{"formula": "AgAlTi2", "sg": "I4/mmm, No. 139", "xc": "isotropic Eliashberg theory in PBEsol", "Tc (isotropic Migdal–Eliashberg) [K]": 2.5}